We ran B1WC on SAsF3 (Pnma, orthorhombic) and found that its theoretical smallest direct gap is 3.720 eV.
When SbB3N4 (Cm, monoclinic) (lattice fixed to that of AlB3N4) is calculated with HSE06, the theoretical smallest direct gap is 1.649 eV and the hole mass (harmonic mean over directions) is 0.920 m_e.